Simulation summary

We ran DFT (PBEsol) on TaW3 (Cmmm) and found that its formation enthalpy is -0.06 eV per atom.
We ran PET-MAD-S 1.6 (machine-learned potential) on GaH₂ScTe₂ (#25) and found that its formation enthalpy is -0.35 eV per atom.
When LiAlTaP3 (Ama2) is calculated with DFT (PBEsol), the formation enthalpy is -0.32 eV per atom.
We ran revPBE on Pt2NBr (P-4m2) (remark: doubtful: it includes the strain energy of another functional's geometry) and found that its formation enthalpy is 0.62 eV per atom.
In the lab, MnSb (hexagonal, P63/mmc) shows a formation enthalpy of -27.2 kJ/mol, or -0.141 eV/atom (298 K). We ran DFT (PBEsol) on NiAs-type MnSb (P63/mmc) (spins ferromagnetic) (remark: doubtful: it includes the strain energy of another functional's geometry) and found that its formation enthalpy is 0.07 eV per atom.
When As₂B₃GaN₂ (#156) is calculated with PET-OMat-S (machine-learned potential) (remark: doubtful: it includes the strain energy of another functional's geometry), the formation enthalpy is 0.48 eV per atom.
We ran LAK on Ba₂O₆ScTa (#25) (remark: doubtful: it includes the strain energy of another functional's geometry) and found that its formation enthalpy is -3.49 eV per atom.
When SrMn2BiO6 (I4mm) (spins ferromagnetic) is calculated with r2SCAN meta-GGA (remark: doubtful: it includes the strain energy of another functional's geometry), the formation enthalpy is -2.15 eV per atom.
As measured, O4SiZr (phase not stated) has a formation enthalpy of -2033.4 kJ/mol (298 K). We ran r2SCAN meta-GGA on O₄SiZr (#125) and found that its formation enthalpy is -3.29 eV per atom.
We ran DFT (PBE) on Sm3Y3V3Fe20 (R3m) and found that its formation enthalpy is -0.02 eV per atom.
When Pb2Bi2Te5 (P-3m1) is measured, the formation enthalpy is -225 kJ/mol. We ran DFT (PBEsol) on Pb2Bi2Te5 (Cm) and found that its formation enthalpy is -0.22 eV per atom.
We ran PET-OMat-S (machine-learned potential) on BrGa₂P (#156) (remark: doubtful: it includes the strain energy of another functional's geometry) and found that its formation enthalpy is -0.25 eV per atom.
Measurements on Si2W (I4/mmm) find a formation enthalpy of -91.8 kJ/mol, or -0.317 eV/atom. We ran DFT-LDA on hexagonal Si₂W and found that its formation enthalpy is -0.36 eV per atom.
When Sr2HfTiO6 (I4/m) is calculated with DFT (PBE), the formation enthalpy is -3.21 eV per atom.
We ran DFT (PBE) on Fe₂MgScY₄ (#166) and found that its formation enthalpy is 0.19 eV per atom.
We ran DFT (PBEsol) on NbO₈SbSc₂ (#8) and found that its formation enthalpy is -2.73 eV per atom.